DFT results

NbVO4 (space group Cmm2) by r²SCAN+U shifted to the HSE06 gap → index of refraction along a at a wavelength of 589 nm 2.73, nb(589 nm) 2.32, refractive index n in the crystallographic c direction at λ = 589 nm 2.58
MnPbH2Cl8 (space group C2/m, No. 12) by r²SCAN+U+rVV10 shifted to the HSE06 gap → refractive index at 589 nm nearly normal to the ac plane 2.15, real part of the refractive index at 589 nm with the electric field 24° off the a axis 2.31, refractive index at 589 nm at 30° to the c axis 2.42
NpH2Cl8 (space group C2/m, No. 12) by r²SCAN+rVV10 shifted to the HSE06 gap → nb(589 nm) 2.16, real part of the refractive index at 589 nm with the electric field 42° off the a axis 2.21, refractive index at 589 nm at 43° to the c axis 2.24
K2Zn6O7 (space group P42/mnm) by r²SCAN shifted to the HSE06 gap → refractive index at 589 nm (E ⊥ c) 1.93, refractive index n in the crystallographic c direction at λ = 589 nm 1.96
RaNaSb (space group P-62m, No. 189) by r²SCAN+rVV10 shifted to the HSE06 gap → refractive index at 589 nm (E ⊥ c) 3.92, refractive index n in the crystallographic c direction at λ = 589 nm 3.52
Na2Pb2MgO6 (space group C2/m) by r²SCAN shifted to the HSE06 gap → principal refractive index at 589 nm (axis nearly normal to the ab plane) 1.93, nb(589 nm) 2.10, real part of the refractive index at 589 nm with the electric field 4° off the a axis 2.10
C24H22I6S6 (space group P-1, No. 2) by r²SCAN+rVV10 shifted to the HSE06 gap → principal refractive index at 589 nm (49° from b) 0.25, real part of the refractive index at 589 nm with the electric field 14° off the a axis 1.66, refractive index at 589 nm at 28° to the c axis 3.54
CuDy2RbSeS3 (space group Cmcm, No. 63) by r²SCAN shifted to the HSE06 gap → index of refraction along a at a wavelength of 589 nm 2.58, nb(589 nm) 2.50, refractive index n in the crystallographic c direction at λ = 589 nm 2.69
SiPI (space group Pca21, No. 29) by r²SCAN+rVV10 shifted to the HSE06 gap → index of refraction along a at a wavelength of 589 nm 2.63, nb(589 nm) 2.80, refractive index n in the crystallographic c direction at λ = 589 nm 2.76
Mn5Li6O10 (space group Cm, No. 8) by r²SCAN+U shifted to the HSE06 gap → real part of the refractive index at 589 nm with the electric field 43° off the a axis 1.84, refractive index at 589 nm at 45° to the c axis 2.07, nb(589 nm) 2.88
C21H15NO8 (space group P1, No. 1) by r²SCAN+rVV10 shifted to the HSE06 gap → principal refractive index at 589 nm (33° from b) 1.52, refractive index at 589 nm at 32° to the c axis 1.96, real part of the refractive index at 589 nm with the electric field 31° off the a axis 2.16
NpY3Li4Se8 (space group R-3m, No. 166) by r²SCAN shifted to the HSE06 gap → refractive index at 589 nm (E ⊥ c) 2.80, refractive index n in the crystallographic c direction at λ = 589 nm 2.53
ZnCoF6 (space group R-3) by r²SCAN+U shifted to the HSE06 gap → refractive index at 589 nm (E ⊥ c) 1.92, refractive index n in the crystallographic c direction at λ = 589 nm 1.94
Mg3As2O8 (space group P21/c, No. 14) by r²SCAN shifted to the HSE06 gap → nb(589 nm) 1.62, n(589 nm, E ⊥ ab) 1.62, index of refraction along a at a wavelength of 589 nm 1.65
TiPb4O6 (space group Cc, No. 9) by r²SCAN shifted to the HSE06 gap → nb(589 nm) 2.29, refractive index at 589 nm at 30° to the c axis 2.38, real part of the refractive index at 589 nm with the electric field 46° off the a axis 2.42
BiGdOSe2 (space group P4/nmm, No. 129) by r²SCAN+rVV10 shifted to the HSE06 gap → refractive index at 589 nm (E ⊥ c) 4.21, refractive index n in the crystallographic c direction at λ = 589 nm 3.49
TlHgO5P (space group C2/c, No. 15) by r²SCAN shifted to the HSE06 gap → real part of the refractive index at 589 nm with the electric field 13° off the a axis 1.91, refractive index at 589 nm at 11° to the c axis 2.02, nb(589 nm) 2.11
PdRb2Br2Cl2 (space group Pmm2, No. 25) by r²SCAN+rVV10 shifted to the HSE06 gap → index of refraction along a at a wavelength of 589 nm 1.63, nb(589 nm) 1.89, refractive index n in the crystallographic c direction at λ = 589 nm 1.88
Ca2BN2F (space group Pnma, No. 62) by r²SCAN shifted to the HSE06 gap → index of refraction along a at a wavelength of 589 nm 1.90, nb(589 nm) 1.81, refractive index n in the crystallographic c direction at λ = 589 nm 2.03
Mg2GeSe4 (space group I-42m, No. 121) by r²SCAN+rVV10 shifted to the HSE06 gap → refractive index at 589 nm (E ⊥ c) 2.43, refractive index n in the crystallographic c direction at λ = 589 nm 2.37
Tl2MgF4 (space group I4/mmm) by r²SCAN shifted to the HSE06 gap → refractive index at 589 nm (E ⊥ c) 1.91, refractive index n in the crystallographic c direction at λ = 589 nm 1.87
Rb2PuP2O8 (space group P-3, No. 147) by r²SCAN shifted to the HSE06 gap → refractive index at 589 nm (E ⊥ c) 1.64, refractive index n in the crystallographic c direction at λ = 589 nm 1.65
Rb2ThS4H2 (space group C2/m, No. 12) by r²SCAN+rVV10 shifted to the HSE06 gap → RI at 589 nm (almost normal to the bc plane) 2.00, refractive index at 589 nm at 7° to the c axis 2.05, nb(589 nm) 2.17
CuBa2Li7N4 (space group Imm2, No. 44) by r²SCAN shifted to the HSE06 gap → index of refraction along a at a wavelength of 589 nm 2.51, nb(589 nm) 2.58, refractive index n in the crystallographic c direction at λ = 589 nm 2.99